| Crystal | Case | Method | Remark | Result | measured |
|---|---|---|---|---|---|
| F-43m ZnS(110) on I-42d CuAlSe2(110) | - | r2SCAN+rVV10 | - | barrier height for holes going from ZnS to CuAlSe2 -1.28 eV | - |
| tetragonal Cr5B3(112)/trigonal BaMg2P2(0001) junction | - | r2SCAN+rVV10 | - | smallest cross-interface atomic separation 2.31 angstrom; interface dipole 1.04 eV | - |
| GaAs(100) covered by RhGa | - | r2SCAN meta-GGA | - | areal energy density of the interface 0.95 J m⁻² | - |
| Ce(001)/LaScO3(100) (orthorhombic perovskite structure) interface | - | r2SCAN+rVV10 | - | interfacial distance 1.71 angstrom | - |
| hexagonal C(0001)/cubic CuCl(110) junction | - | r2SCAN+rVV10 | - | smallest cross-interface atomic separation 3.27 angstrom; interface dipole -0.07 eV | - |
| interface of In0.375Al0.625As0.9375P0.0625 with In0.625Al0.375As0.6875P0.3125 on InP(001) | - | HSE06 + spin-orbit coupling | - | barrier height for electrons going from In0.375Al0.625As0.9375P0.0625 to In0.625Al0.375As0.6875P0.3125 -0.237 eV; barrier height for holes going from In0.375Al0.625As0.9375P0.0625 to In0.625Al0.375As0.6875P0.3125 -0.004 eV; calculated bandgap of In0.375Al0.625As0.9375P0.0625 1.646 eV; calculated bandgap of In0.625Al0.375As0.6875P0.3125 1.405 eV | - |
| cubic La2O3(110)/tetragonal AlInP2(112) [zincblende (110)] junction | - | r2SCAN+rVV10 | - | interfacial work of separation 1.65 J m⁻²; smallest cross-interface atomic separation 1.77 angstrom; interface dipole -3.03 eV | - |
| Er3Si5 on InAs(001) | - | r2SCAN meta-GGA | - | areal energy density of the interface 0.16 J m⁻² | - |
| NiAs-type RhTe(10-10)/tetragonal CuAlSe2(110) junction | - | r2SCAN+rVV10 | - | smallest cross-interface atomic separation 2.60 angstrom; interface dipole -0.16 eV | - |
| interface of InP with In0.625Ga0.375As0.9375P0.0625 on InP(110) | - | HSE06 + spin-orbit coupling | - | barrier height for electrons going from InP to In0.625Ga0.375As0.9375P0.0625 -0.317 eV; barrier height for holes going from InP to In0.625Ga0.375As0.9375P0.0625 -0.461 eV; calculated bandgap of InP 1.384 eV; calculated bandgap of In0.625Ga0.375As0.9375P0.0625 0.606 eV | - |
| V3Si on Si(001), with segregated Zr | - | r2SCAN with HSE06 band edges | this method failed its lab check | n-type Schottky barrier height 0.38 eV; p-type Schottky barrier height 0.74 eV | - |
| α-Li2O(111)/orthorhombic InGaN2(010) [wurtzite (10-10)] junction | - | r2SCAN+rVV10 | - | interfacial work of separation 1.59 J m⁻²; smallest cross-interface atomic separation 1.95 angstrom; interface dipole -3.11 eV | - |
| interface of PbSn0.75Zr0.25O3 with PbSnO3 on PbSn0.75Zr0.25O3(001) | - | a dielectric-dependent hybrid + spin-orbit coupling | - | barrier height for holes going from PbSn0.75Zr0.25O3 to PbSnO3 0.026 eV; calculated bandgap of PbSn0.75Zr0.25O3 3.789 eV; calculated bandgap of PbSnO3 3.037 eV | - |
| Cl as an interstitial at the interface of PtSi(110) on Si(111) | 1.3×10¹⁴ per cm² | r2SCAN meta-GGA | another sort of site lies lower; a lone dopant may differ; an idealized interface; this method failed its lab check | Schottky barrier height for electrons 0.39 eV; Schottky barrier height to p-type material, φBp 0.38 eV | - |
| interface of AlSb with Al0.0625In0.9375As on InAs(001) | - | HSE06 + spin-orbit coupling | - | barrier height for electrons going from AlSb to Al0.0625In0.9375As -1.282 eV; barrier height for holes going from AlSb to Al0.0625In0.9375As 0.257 eV; calculated bandgap of AlSb 1.419 eV; calculated bandgap of Al0.0625In0.9375As 0.394 eV | - |
| chalcopyrite AgInTe2(001) on orthorhombic perovskite BaTiO3(100) | - | r2SCAN+rVV10 with HSE06 band edges | - | barrier height for holes going from AgInTe2 to BaTiO3 0.80 eV; barrier height for electrons going from BaTiO3 to AgInTe2 -1.92 eV | - |
| CuMo on amorphous Al2O3 | - | r2SCAN meta-GGA | a learned potential made the glass; this method failed a lab check: effective work function on HfO₂ | effective work function 3.948 eV | - |
| Zn(0001)/TiSi2(010) (C49 structure) interface | - | r2SCAN+rVV10 | - | interfacial work of separation 2.01 J m⁻²; contact angle 0 °; interfacial distance 1.87 angstrom | - |
| 1L-phosphorene/1L-CdPSe3 | - | HSE06 with r2SCAN's spin-orbit shift | - | calculated bandgap of CdPSe3 2.368 eV; calculated bandgap of phosphorene 1.554 eV | - |
| InGaP2(001) covered by YPd3 | - | r2SCAN meta-GGA | - | areal energy density of the interface -0.09 J m⁻² | - |
| orthorhombic Cu3Sn(001)/tetragonal Sr2TiO4(110) junction | - | r2SCAN+rVV10 | this method failed a lab check: work of separation | interfacial work of separation 0.72 J m⁻² | - |
| BAs(001) covered by W5Si3 | - | r2SCAN meta-GGA | - | areal energy density of the interface 1.51 J m⁻² | - |
| tetragonal TiAl(110)/cubic AgBr(100) junction | - | r2SCAN+rVV10 | - | smallest cross-interface atomic separation 2.46 angstrom; interface dipole 0.06 eV | - |
| Si(111) covered by Ti5Si3, with interfacial Pd | - | r2SCAN meta-GGA | - | areal energy density of the interface 0.64 J m⁻² | - |
| P42/mnm SnO2(110) on P63mc ZnO(10-10) | - | r2SCAN+rVV10 with HSE06 band edges | - | barrier height for holes going from SnO2 to ZnO -1.29 eV; barrier height for electrons going from ZnO to SnO2 -0.96 eV | the interface of ZnO with SnO2: valence band offset 0 eV (in size) |
| Imma Zn2SnO4(010) [spinel (110)] on F-43m CdSe(110) | - | r2SCAN+rVV10 with HSE06 band edges | - | barrier height for holes going from Zn2SnO4 to CdSe -1.15 eV; barrier height for electrons going from CdSe to Zn2SnO4 0.28 eV | - |
| α-Ta(110)/tetragonal PbClF(001) | - | r2SCAN+rVV10 with HSE06 band edges | this method failed a lab check: a barrier's change between two metals on one substrate | p-type Schottky barrier height 3.75 eV | - |
| AlN(000-1) covered by MgLa | - | r2SCAN meta-GGA | - | areal energy density of the interface 1.29 J m⁻² | - |
| amorphous Lu0.6La0.4O1.5 on a 4H-SiC substrate | - | r2SCAN with hybrid band edges | a learned potential made the glass; this method failed a lab check: barrier for electrons | electron injection barrier 0.068 eV | - |
| substitutional P on the Si site at the HfSi2(010)/Si(001) interface | 1.69×10¹⁴ per cm² | HSE06 hybrid DFT | the contact is strongly strained; an idealized interface; the same calculation in r2SCAN failed its lab check | substitutional impurity energy in the bulk of the silicon, referenced to the principal interfacial site 0.86 eV; substitutional impurity energy in the third atomic plane of silicon, referenced to the principal interface site 0.55 eV; dopant energy on the Si lattice site in the second HfSi2 atomic layer from the interface, relative to the primary interface site 0.15 eV; energy difference (Si site in the 3rd atomic plane of HfSi2 minus main interface site) 0.00 eV; substitutional impurity energy on the silicon site in the bulk region of HfSi2, referenced to the principal interface site 0.20 eV | - |
| TiRh3 on AlGaSb2(001) | - | r2SCAN meta-GGA | - | areal energy density of the interface 0.08 J m⁻² | - |
| P2/c ScNbO4(010) on I-42d CuInSe2(101) | - | r2SCAN+rVV10 with HSE06 band edges | - | barrier height for holes going from ScNbO4 to CuInSe2 -2.64 eV; barrier height for electrons going from CuInSe2 to ScNbO4 1.75 eV | - |